DFT results

According to r²SCAN+D3(BJ), Te_Cl in Cl2O5Sb4 (P21/c) (1 in 8) has a net spin moment of the cell of 1 μB and a largest spin moment on one atom of 0.430 μB.
At the r2SCAN meta-GGA level, Rh_Co in Co2IrNi (P4/mmm) (1 in 16) shows a substitution energy of 0.28 eV.
At the r2SCAN meta-GGA level, neutral Al_Mo (site 3 of 3) in Al4Cu4Mo3 (Cm) (33-atom cell) shows a density of states within about 0.4 eV of the Fermi level of 0.527 states/eV per atom.
According to HSE06 hybrid DFT, a neutral Sn interstitial in SnGe5 (P-3m1) (36-atom cell) (remark: doubtful: the cell, or its vacuum, may be too small for this result) has a density of states within about 0.4 eV of the Fermi level of 0.148 states/eV per atom.
According to HSE06 hybrid DFT, a (10-11)-oriented surface of Be2MgP2 (P-3m1) (14.0 Å film) has a computed band gap of 1.57 eV.
According to rVV10, neutral V_Pd in InPd3 (P63/mmc) (24-atom cell) has a density of states within about 0.4 eV of the Fermi level of 0.733 states/eV per atom.
According to HSE06 hybrid DFT, Sb substituting for Si (site 2 of 2) in Ti10Ge3Si3 (Amm2) (1 in 6) (remark: doubtful: it includes the strain energy of another functional's geometry) has a substitution energy of 0.87 eV.
At the r2SCAN meta-GGA level, a (010)-oriented surface of AsLaS (Pnma) (5.9 Å film) shows a work function of 4.14 eV.
At the HSE06 hybrid DFT level, Ge3O8Sn5 (Pmm2) shows a computed widest gap near the Fermi level of 0.672 eV and a computed gap between filled and empty levels of 0.672 eV.
According to BEEF-vdW, the (10-10) surface of K4ZnSb2 (R-3m) (8.6 Å film) has an ionization potential of 2.63 eV.
At the r2SCAN meta-GGA level, Pb_Ag (5-fold site) in silver hydrogen phosphate (Ag2HPO4) (P3112) (1 in 6) shows a substitution energy of -0.68 eV.
At the r2SCAN meta-GGA level, Y_Pt in L10 CoPt (P4/mmm) (1 in 16) shows a density of states within about 0.4 eV of the Fermi level of 0.797 states/eV per atom, a spin polarisation near the Fermi level of -63.12 %, a net spin moment of the cell of 37.52 μB and a largest spin moment on one atom of 2.154 μB.
According to vdW-DF-cx, a (110)-oriented surface of B27 titanium monosilicide (6.3 Å film) (remark: doubtful: it includes the strain energy of another functional's geometry) has a surface energy of 2.26 J/m².
At the MS-PBEl level, W_Ti in L12 Pd3Ti (1 in 8) shows a density of states within about 0.4 eV of the Fermi level of 0.903 states/eV per atom.
According to DFT-LDA, AgAu2CsSe2 (C2/m) has a computed widest gap near the Fermi level of 1.654 eV and a computed gap between filled and empty levels of 1.654 eV.
At the vdW-DF3-opt1 level, neutral O_i in PdSn2 (Fm-3m) (24-atom cell) shows a density of states within about 0.4 eV of the Fermi level of 0.390 states/eV per atom.